{"compound": "Pd", "space_group": "Fm-3m", "system": "-1.6% biaxial strain in the (110) plane", "method": "HSE06", "electronic density of states near the Fermi level (within about 0.2 eV) [states/eV per atom]": 1.480, "average Fermi velocity [10⁵ m/s]": 3.878, "energy difference ΔE with respect to the unstrained lattice [meV per atom]": 4.715, "average in-plane normal stress (+ tensile, − compressive) [GPa]": -3.295}
{"compound": "Sc2Co3Ga", "space_group": "R-3m, no. 166", "system": "+1% [1-100] uniaxial strain", "method": "LDA", "electronic density of states near the Fermi level (within about 0.2 eV) [states/eV per atom]": 1.104, "energy difference ΔE with respect to the unstrained lattice [meV per atom]": 0.609, "σ (uniaxial, tension positive) [GPa]": 1.959}
{"compound": "AgAlTe2 (silver aluminium telluride)", "space_group": "Pmn21, no. 31", "system": "under biaxial strain of +1.6% in the (100) plane, other dimensions fixed", "method": "LDA", "electronic density of states near the Fermi level (within about 0.2 eV) [states/eV per atom]": 0.030, "energy difference ΔE with respect to the unstrained lattice [meV per atom]": 5.154, "average in-plane normal stress (+ tensile, − compressive) [GPa]": 1.714}
{"compound": "Ni5Sn", "space_group": "C2/m, no. 12", "method": "HSE06", "electronic density of states near the Fermi level (within about 0.2 eV) [states/eV per atom]": 0.588, "Hill-averaged shear modulus G_H [GPa]": 62.49, "VRH Young's modulus [GPa]": 168.9, "Poisson's ratio (Voigt–Reuss–Hill average)": 0.352, "aggregate compressional wave velocity V_P [km s⁻¹]": 5.325, "polycrystalline transverse sound velocity [km s⁻¹]": 2.547}